DFT results

* PbI₂, atomically thin sheet: PET-OMat-S (machine-learned potential) in-plane ⟨Y2D⟩ 13.10 N/m
* BN, atomically thin sheet: PET-OMAD-S+D3(BJ) (machine-learned potential) in-plane ⟨Y2D⟩ 261.8 N/m
* MoSe2, sheet: GFN1-xTB (tight binding) in-plane ⟨Y2D⟩ 74.24 N/m
* Ga₂TeSe, atomically thin sheet: PET-OMat-S (machine-learned potential) in-plane ⟨Y2D⟩ 58.79 N/m